Computed values

rock-salt MgSe by PBEsol -> median photon energy of the optical transitions 5.448 eV
CdZn₅S₆ (Cm), point defect Zn_{Cd}×, 48 atoms/cell by HSE06 -> calculated largest gap near E_F 3.050 eV, calculated E_LUMO − E_HOMO 3.050 eV
AuCu₂NiSn₂ (C2/m), (100) face, slab thickness = 13.0 Å by r²SCAN -> γ_surf 0.89 J m-2
PtTe (R-3m), Ta substituting for Pt, 1 in 14 by HSE06 (remark: doubtful: it includes the strain energy of another functional's geometry) -> substitution energy 0.43 eV
LaPdGa₅ (P4/mmm), point defect Sr_{La}, substitution level 1/4 by WC -> density of states N(E) averaged over approximately E_F ± 0.4 eV 0.407 states/eV per atom
pseudowollastonite-type SrSiO₃, point defect Na_{Sr} (site 2 of 2), substitution level 1/6 by r²SCAN -> calculated largest gap near E_F 5.236 eV, calculated E_LUMO − E_HOMO 0.000 eV
Cd5S2Te3 (Imm2), (100) surface, 4.4 Å film by GAM -> EA 3.51 eV
TiPt₇ (C2/m), point defect Zr_{Ti}, substitution level 1/4 by rev-vdW-DF2 -> density of states N(E) averaged over approximately E_F ± 0.4 eV 0.844 states/eV per atom
ZrTiGe₄O₁₂ (C2), point defect Va_{O}× (site 2 of 6), 36 atoms/cell by HSE06 -> calculated largest gap near E_F 3.502 eV, calculated E_LUMO − E_HOMO 3.502 eV
MnP-type PdSi by PET-OMat-S (machine-learned potential) -> ΔE_f -0.53 eV per atom; vs observed: formation enthalpy -57.7 kJ/mol (298 K)
NiSi₂ (I4/mmm), point defect Co_{Ni}, (001)-oriented, in-plane biaxial strain of -0.75%, 1 of 8 sites doped by PBEsol -> substitution energy -0.75 eV
Na₂TaVSe₄ (P6̄m2), (112̄0) face, slab thickness = 8.6 Å by HISS -> ionization potential (IP) 4.62 eV